First-principles data

compound; symmetry; system; method; remark; result
Hf(CH3OH)(MeCp)2(NH2) adsorbed on Hf/N-terminated HfN(100); -; -; rev-vdW-DF2; some starts fell apart, so it may be short-lived; "maximum C–C bond distance in the adsorbate 1.50 Å; longest Hf–C bond in the adsorbed species 2.68 Å; hafnium–oxygen bond length in the adsorbate 2.42 Å; carbon–oxygen bond length in the adsorbate 1.46 Å; hafnium–nitrogen bond length in the adsorbate 2.22 Å"
wurtzite zinc oxide; P6_3mc; C on the O site, net spin 3 μB at charge +1 and 2 μB at charge 0; hybrid DFT (HSE06); one charge is never the lowest (negative U); "donor level (0/1+) above E_v 1.30 eV; donor level (0/1+) below E_c 1.24 eV"
monoclinic hafnium oxide; -; defect pair of N on the O site and Nb on the Hf site, charge +1, spin 1/2, on the O site with 3 Hf at a mean 2.08 Å, about C1 symmetry, nucleus: Hf with 6 O at 2.04 to 2.24 Å and 1 N at 2.17 Å, 2.17 Å from the atom with the most spin; r²SCAN on HSE06 geometries; "hardly checked against measurements for such a metal; this charge is never the stable one; the isotropic part lacks core polarization"; "isotropic component of the ¹⁷⁷Hf hyperfine tensor -20.4 MHz; ¹⁷⁷Hf anisotropic hyperfine parameter b (A∥ = a + 2b) 1.07 MHz"
SiH3SiH2* on Cl-precovered Mo(321), 7.2 Cl nm⁻²; -; 1.11 nm² cell; rev-vdW-DF2; "the layer rearranges into a higher form than its reference, and a lower one may exist; an adsorbate has partly split; an adsorbed state may be short-lived"; "nearest surface Mo distance from adsorbate Si 2.53 Å; nearest surface Mo distance from adsorbate H 1.83 Å; longest Si–H bond in the adsorbed species 1.70 Å; intramolecular Si–Si bond length of the adsorbed species 2.76 Å"
chlorine-passivated Si(100)-2×1 surface with one chlorine atom on each dimer atom; -; etch step (*Si)2(*SiCl)Si• + Cl2(g) → (*Si)2(*SiCl)SiCl + Cl(g) (the dangling bond taking Cl from Cl2), 1.18 nm² cell; r²SCAN+rVV10; -; "Δμ_z per cell (TS − initial surface, z pointing out of the surface) 0.01 e Å; net charge on the reacting Si atom at the transition state from Hirshfeld population analysis 0.04 e; change in outward dipole moment per cell after the reaction step and removal of any gaseous product, relative to the surface before the step -0.04 e Å"
Co(EtCp)2 adsorbed on Si-terminated CoSi2(111) precovered with 2.0 (EtCp) per nm²; -; 1.49 nm² cell; r²SCAN+rVV10//rev-vdW-DF2; "the same calculation in rev-vdW-DF2 missed its lab check on clean surfaces; includes a transfer of charge that depends on the cell, and is probably overstated; the search may have missed a lower arrangement of the layer"; change in adsorption energy relative to the clean surface (positive = weaker binding) 0.95 eV
sapphire (alumina); -; migration of the Mn interstitial, path: the lowest for long-range travel within one plane, charge +1; DFT (r2SCAN); "a change of spin could lower the barrier; a rival form or path lies close; the supercell may bias an open shell's anisotropy; not checked against measurements"; "dE_m/dε for in-plane biaxial strain, (001) plane (ε > 0 in tension) -158 meV/%; lower limit over orientations of the slope of hopping barrier versus tensile strain, uniaxial loading along [100] -144 meV/%; upper limit over orientations of the slope of hopping barrier versus tensile strain, uniaxial loading along [100] -1 meV/%"
2H-MoTe2 (P63/mmc) with a substitutional Nb_Mo density of 2.6×10²⁰ cm⁻³ (2% of the Mo sublattice); -; bulk layered crystal, periodic array of neutral dopants, at the undoped r2SCAN+rVV10 lattice, no spin-orbit coupling; TASK on r²SCAN+rVV10 geometries; not checked against measurements; "relative band velocity at E_F (doped/undoped, with the dopant-array band-folding correction) 0.95; Bloch spectral weight of the unfolded band at the Fermi level E_F 79 %; Nb band character at E_F 4.5 %; Fermi-surface band character from the original atom on the dopant site, before substitution 1.4 %"
4H-silicon carbide; -; defect pair of Be on the Si site and F on the C site, 4H polytype, charge 0, spin 1/2, on the hexagonal site of Si and the quasi-cubic site of C, about C1 symmetry, nucleus: F with 2 Si at 1.85 Å, part of the defect, 2.58 Å from the atom with the most spin; hybrid DFT (HSE06); this charge is never the stable one; "N↑ − N↓ in the atom's Voronoi cell 0.112 electrons; s-projected spin magnetization within the atom's PAW sphere 0.014 electrons; p-orbital spin population in the atom's PAW sphere 0.020 electrons"
amorphous 3:1:1 indium-gallium-zinc oxide; -; O atom (neighbours In at 2.05 Å (which has 6 O), In at 2.05 Å (6 O), In at 2.11 Å (6 O)), defect-free, quenched sample 7, 1 eV broadening, energy scale calibrated to ZnO's measured peak; r²SCAN with a full core hole; "not checked against measurements; a learned potential made the glass"; "peak absorption cross section at the oxygen K edge (1st peak out of 3) 1.04 Mb; σ_peak (O K-edge, 2nd of 3 peaks) 0.56 Mb; σ_abs at the 3rd of 3 O K-edge peaks 0.79 Mb"
amorphous 1:4:1 indium-gallium-zinc oxide; -; "O atom (bonded to 2 Ga and 1 Zn; 3.03 Å from the defect) at an O vacancy holding two H (charge +2; as one H on metal and a hydroxyl; the missing O was bonded to 1 In, 1 Ga and 2 Zn; nearest metals Zn at 1.9 Å, Zn at 2.0 Å, Ga at 2.2 Å, In at 2.4 Å and Ga at 3.5 Å)"; HSE06 on r²SCAN geometries; "such values missed their lab check; a learned potential made the glass; the structure isn't a minimum in HSE06"; ¹⁷O QCC (C_Q) 4.01 MHz
monoclinic zirconia; P2_1/c; Ru on the Zr site, charge -3, spin 1/2, about C1 symmetry, nucleus: Zr with 7 O at 1.98 to 2.30 Å, 3.65 Å from the atom with the most spin; hybrid DFT (HSE06); "not checked against measurements; this charge is never the stable one; the sign means little, as η is near 1"; "e²qQ/h (⁹¹Zr) -35.1 MHz; electric field gradient asymmetry parameter 0.98"
CH2 adsorbed on Ir(111) precovered with 2.9 PF3 per nm²; -; 1.03 nm² cell; rev-vdW-DF2; an adsorbed state may be short-lived; "net Bader charge of the adsorbate -0.19 e; adsorbate-induced work function change -0.14 eV; largest harmonic frequency of the adsorbed species 2982 cm^-1"
amorphous Ga2O3; -; "Ga atom (bonded to 5 O; 3.14 Å from the defect) at an O vacancy holding two H (charge 0; as two H on metals; the missing O was bonded to 3 Ga; nearest metals Ga at 1.6 Å, Ga at 2.0 Å, Ga at 2.1 Å, Ga at 3.0 Å and Ga at 3.6 Å)"; DFT (r2SCAN); "such values missed their lab check; a learned potential made the glass"; "⁷¹Ga QCC (C_Q) 19.3 MHz; quadrupolar asymmetry parameter η_Q 0.59"
interstitial H atom near the interface of a GeO2 layer on Ge(001); -; 0.3 Å into the amorphous GeO2 from interface 2, bonded to 1 O at charge +1, bonded to 1 O at charge -1; hybrid DFT (HSE06); "one site in one model; one charge is only metastable; the H stays a proton, with its electrons on the stack's own atoms; this method missed its lab check; includes rebonding"; "defect level for the vertical transition from charge 0 to +1, measured from the germanium valence band edge -0.06 eV; reorganisation energy released in charge state +1 after vertical charge transition from 0 0.92 eV; mass-weighted structural difference between the equilibrium geometries in charge states +1 and 0 8.9 amu^½ Å"
interstitial Ni in amorphous La2O3; -; Fermi level at mid-gap; HSE06 on r²SCAN geometries; "not checked against measurements; a learned potential made the glass"; minimum-energy charge state q 2 e
molybdenum phosphide; P-6m2; K diffusion via vacancies, on Mo's site, paired with a vacancy of Mo; optB86b-vdW on r²SCAN geometries; "not checked against measurements; a structure wasn't relaxed in its final electronic state"; solute–vacancy binding enthalpy at 0 K (positive when the pair is bound) 0.39 eV
clean Ge(001)-2×1; -; band of the Si-H stretch of SiH bonded to two Cl and Ge (one mode per cell) at the reacting site after the step SiH2Cl2(g) → SiHCl2* + H* (at the two atoms of one dimer (bare Ge and bare Ge)), 2.6 nm² cell; DFT-PBEsol; the product may have lower forms; harm. freq. 2137 cm^-1
O vacancy with added S near the amorphous Al2O3/amorphous InGaZn4O7 interface; -; 0.2 Å into the amorphous Al2O3 from interface 1; hybrid DFT (HSE06); "one site in one model; a nearby site is lower; a lower state of another sort isn't counted; a lower structure may be missing; the passivant doesn't stay bonded at the defect; includes a wider rearrangement of the stack; not checked against measurements"; "passivation energy ΔE_pass relative to solid orthorhombic S8 (negative = exothermic), E_F at midgap of amorphous InGaZn4O7 -0.22 eV; E_pass for H2S passivation with H2 evolution, negative if exothermic, E_F = midgap of amorphous InGaZn4O7 0.21 eV"
h-BN; P63/mmc; Al on B's site next to Si on B's site, at the measured lattice, charge 0, spin 1/2, about C1 symmetry, nucleus: N with 2 B at 1.42 to 1.44 Å and 1 Si at 1.70 Å, 1.7 Å from the atom with the most spin; hybrid DFT (HSE06); -; "¹⁴N isotropic hyperfine coupling constant 20.7 MHz; nitrogen-14 anisotropic hyperfine parameter (A∥ − a)/2 2.74 MHz; ¹⁴N quadrupole coupling constant e²qQ/h -1.00 MHz; electric field gradient asymmetry parameter 0.08; N↑ − N↓ in the atom's Voronoi cell 0.051 electrons; s-projected spin magnetization within the atom's PAW sphere 0.007 electrons"
amorphous In2O3; -; "In atom (bonded to 5 O; to 4 O without the defect; 2.80 Å from the defect) at interstitial H (charge -1; as a hydroxyl; nearest metals In at 2.5 Å, In at 2.6 Å, In at 2.8 Å, In at 2.9 Å and In at 3.3 Å)"; LAK on r²SCAN geometries; "such values missed their lab check, which had only other elements; a learned potential made the glass; it may ionize in a larger cell; metals trap two of the electrons, and in HSE06 such forms are almost never as stable as charge +1"; C_Q (e²qQ/h) of ¹¹⁵In -185 MHz
product complex (PC) for the ligand exchange ReF6(g) + Al(CH3)2Cl(g) → ReClF5(g) + Al(CH3)2F(g); -; doublet; PW6B95-D3(BJ)//ωB97X-D3(BJ); "not checked against measurements; strong spin-orbit coupling is left out"; enthalpy minus the summed enthalpies of the isolated reactants, all at 298 K -76.6 kJ/mol
amorphous In-Ga-Zn oxide (In:Ga:Zn = 3:2:1); -; "In atom (bonded to 5 O; to 6 O without the defect; 2.19 Å from the defect) at an O vacancy with one H 2.8 Å away (charge -1; as H on metal; the missing O was bonded to 4 In; the metals nearest to the vacant site are In at 1.7 Å, In at 2.0 Å, In at 2.2 Å, In at 2.4 Å and Ga at 3.4 Å)"; HSE06 on r²SCAN geometries; "such values missed their lab check, which had only other elements; a learned potential made the glass; it may ionize in a larger cell; metals trap two of the electrons, and in HSE06 such forms are almost never as stable as charge +1"; C_Q (e²qQ/h) of ¹¹⁵In 343 MHz
the gas-phase ligand exchange InCl3 + SiH2I2 → InCl2I + SiH2ClI; -; -; CCSD(T)//ωB97X-D3(BJ); not checked against measurements; molar reaction enthalpy Δ_rH at T = 298 K -44.5 kJ/mol